Computed values

* CoPbSn2 (Cmce): PBE max. atomic spin moment ms 0.000 μ_B
* CeTe3, sheet: PBEsol max. atomic spin moment ms 0.660 μ_B
* cobalt tantalate (CoTa₂O₆) (P4₂/mnm, no. 136): RPBE max. atomic spin moment ms 2.591 μ_B
* potassium lanthanum ruthenium oxide (KLaRu₂O₆) (P4/mmm, no. 123), (100) in-plane biaxial strain of -2%: PBEsol (remark: doubtful) max. atomic spin moment ms 0.000 μ_B
* F1 Li2 Mn1 O2 (Cc, no. 9): PBE max. atomic spin moment ms 3.568 μ_B
* potassium nickel vanadium oxide (KNiVO₄) (R-3, no. 148): r2SCAN max. atomic spin moment ms 1.640 μ_B
* magnesium manganese selenide (MgMn₂Se₃) (Cmcm, no. 63), (001) in-plane biaxial strain of +1.5%: PBEsol max. atomic spin moment ms 4.550 μ_B
* HfVSe4 (P2/m), -0.75% biaxial strain in the (100) plane: PBEsol max. atomic spin moment ms 1.505 μ_B
* manganese zinc aluminum telluride (MnZnAl₄Te₈) (C2, no. 5), (001) in-plane biaxial strain of +0.5%: PBEsol max. atomic spin moment ms 4.097 μ_B, total energy per atom referenced to zero strain 0.244 meV atom⁻¹, average of the two in-plane principal stresses (tension taken as positive) 0.259 GPa
* calcium titanium manganese oxide (Ca₂TiMnO₆) (P4/mmm, no. 123): PBEsol max. atomic spin moment ms 2.561 μ_B
* lutetium silver manganese oxide (LuAgMnO₄) (Pbcm, no. 57): PBE+U max. atomic spin moment ms 3.350 μ_B
* manganotapiolite (manganese tantalate), with the lattice vectors of MgTa₂O₆: r2SCAN max. atomic spin moment ms 4.334 μ_B
* iron zinc oxide (FeZn₅O₆) (Cm, no. 8): PBE max. atomic spin moment ms 3.288 μ_B
* nickel monoxide (NiO) (R-3m, no. 166): PBEsol max. atomic spin moment ms 1.339 μ_B [expt.: ordered moment = 2 μB (rhombohedral, for Ni, neutron diffraction)]
* Na6Mn2O7 (Pc): r2SCAN max. atomic spin moment ms 3.400 μ_B
* Cr1 O8 Rb1 Si3 (P-1, no. 2): r2SCAN max. atomic spin moment ms 2.830 μ_B